Calculated properties

crystal & space group & method & remark & top zone-centre optical mode [1/cm] \\
\hline
Ni$_2$Ge$_3$O$_8$ & C2/m, monoclinic & MACE-MPA-0 (machine-learned potential) & without LO-TO splitting & 690 \\
Co$_2$PtNi$_2$ & C2/m, monoclinic & PET-OMat-S (machine-learned potential) & without LO-TO splitting & 241 \\
HfPdNiAl & P-3m1, trigonal & PBEsol & without LO-TO splitting & 349 \\
Ti$_8$Nb & I4/mmm, tetragonal & PET-OMAD-S (machine-learned potential) & doubtful: it relaxed to a cell whose proportions differ from the given one's by over 8%; without LO-TO splitting & 244 \\
YIr4Ge6 & I-42m & PBEsol & without LO-TO splitting & 297 \\
BaAu2GaSi & P4/nmm & MACE-MPA-0 (machine-learned potential) & without LO-TO splitting & 246 \\
HgZn$_2$SSe$_2$ & Imm2, orthorhombic & PBEsol & without LO-TO splitting & 275 \\
SrMoNiP$_2$ & I-4m2, tetragonal & r2SCAN & without LO-TO splitting & 418 \\
Fr$_3$OI & P6$_3$/mmc, hexagonal & PBEsol & without LO-TO splitting & 297 \\
TiGa$_2$F$_8$ & C2/m, monoclinic & PBEsol & without LO-TO splitting & 600 \\
FeCoGaSi & F-43m, cubic & r2SCAN & without LO-TO splitting & 311 \\
MnFe$_4$PtNi$_4$ & P4mm, tetragonal & r2SCAN & doubtful; without LO-TO splitting & 291 \\
ScIn$_3$S$_6$ & P2$_1$/m, monoclinic & PET-OMat-S (machine-learned potential) & without LO-TO splitting & 331 \\
Fe4PdNi5 & Pmmm & PBEsol & without LO-TO splitting & 294 \\
Cu3Sn2Bi & P63/mmc & PBEsol & without LO-TO splitting & 229 \\
Sr$_3$CaS$_4$ & P4/mmm, tetragonal & PBEsol & without LO-TO splitting & 278 \\
V5Co8 & R-3m & r2SCAN & doubtful; without LO-TO splitting & 402 \\
InGa$_2$PSb$_2$ & Cm, monoclinic & PBEsol & without LO-TO splitting & 337 \\
Hf$_6$Al$_2$N & Fm-3m, cubic & PBEsol & without LO-TO splitting & 522 \\
Ti$_3$InS$_6$ & R-3, rhombohedral & PBEsol & without LO-TO splitting & 414 \\
La$_3$Pt$_3$Ge & P-1, triclinic & PBEsol & doubtful: it relaxed to a cell whose proportions differ from the given one's by over 8%; without LO-TO splitting & 228 \\
Ba2CdAsBi & Cmc21 & PBEsol & without LO-TO splitting & 151 \\
ScAsSe & Pnma, orthorhombic & PET-OMAD-S (machine-learned potential) & without LO-TO splitting & 286 \\
Ba2InTe4 & P21/m & PET-OMat-S (machine-learned potential) & without LO-TO splitting & 179 \\